Calculated properties

Formula, Space group, System, Method, Remark, Result
CSi₇, No. 115, -, PBEsol, -, "near-Fermi-level density of states (DOS, window half-width ≈ 0.2 eV) 0.059 states/eV per atom"
BaBiO₂Cl, No. 63, -, r²SCAN, -, average volume per atom 22.1 Å^3/atom
SrAlGaB₂O₇, No. 146, +1.5% biaxial strain in the (0001) plane, MACE-MPA-0 (machine-learned potential), without LO-TO splitting, maximum zone-center phonon frequency (no LO-TO splitting) 1212 cm^-1
Mg2RuGa, P63/mmc, -, MACE-MPA-0 (machine-learned potential), without LO-TO splitting, maximum zone-center phonon frequency (no LO-TO splitting) 274 cm^-1
RbBrF₂, No. 166, -, vdW-DF3-opt1, -, average volume per atom 26.2 Å^3/atom
Li₂HfBr₆, No. 162, -, LDA, -, calculated band gap Eg 3.01 eV
ordered In₀.₇₅Al₀.₂₅P₀.₇₅As₀.₂₅, No. 38, -1.2% biaxial strain in the (010) plane, PBEsol, doubtful, average high-frequency dielectric constant 10.77; orientationally averaged refractive index in the long-wavelength limit 3.281
LaMn₂Ga₂, No. 139, -, HSE06, not the ground state, calculated band gap Eg 0.00 eV